Calculated properties

Crystal; Space group; Method; Remark; Alloy formation enthalpy from the Cmcm parent compounds TiSi and HfSi [meV atom⁻¹]
HfTi₂Si₃; #5; LAK; doubtful: it includes the strain energy of another functional's geometry; 21.93